{"formula": "clean AlN(10-10)", "case": "F atom (in C5H2F5O2; bonded to C; one of 4 alike) of reacted hexafluoroacetylacetone (enol) (split into C5H2F5O2 (on Al and N) and F (on Al)), adsorption density 1.08 nm⁻²", "xc": "HSE06 ΔSCF on r²SCAN+rVV10 geometries", "remark": "not checked against measurements; other products may be lower", "ΔEB(F 1s) vs. F bonded to C in gas-phase Hhfac, mean of 6 alike atoms [eV]": -1.15}
{"formula": "fluorinated ZnO(10-10) (wurtzite) with F at 11.9 per nm²", "case": "surface Zn atom (bonded to 2 O and F, and to F of the adsorbate; 2.7 Å below the adsorbate-free surface's top heavy atom) beside reacted F2 (split into 2 × F (on Zn)), adsorption density 0.75 nm⁻²", "xc": "r²SCAN on r²SCAN+rVV10 geometries", "remark": "the surface is metastable, as it has a lower form; other products may be lower", "ground-state QTAIM charge of Zn [e]": 1.37, "Q_Bader of Zn (final state, incl. core-hole charge) [e]": 1.96}
{"formula": "an O vacancy with added NH near the interface of monoclinic HfO2(001) on amorphous SiO2", "case": "2.0 Å into the amorphous SiO2 from interface 1", "xc": "HISS", "remark": "one site in one model; not checked against measurements", "passivation reaction energy (negative if exothermic) exchanging atoms with N2 molecules and H2 molecules (Fermi level at mid-gap of monoclinic HfO2) [eV]": 0.01, "passivation reaction energy (negative if exothermic) from NH3, releasing H2 (Fermi level at mid-gap of monoclinic HfO2) [eV]": 1.23}
{"formula": "bare (0001) β-Si3N4", "case": "surface Si atom (bonded to H and 3 N; 0.2 Å below the adsorbate-free surface's top heavy atom) beside reacted SiH3(NMe2) (split into C2H8NSi (on N and Si) and H (on Si)), adsorption density 0.67 nm⁻²", "xc": "r²SCAN on r²SCAN+rVV10 geometries", "remark": "the surface is metastable, as it has a lower form; other products may be lower", "ground-state QTAIM charge of Si [e]": 2.96, "Q_Bader of Si (final state, incl. core-hole charge) [e]": 2.68}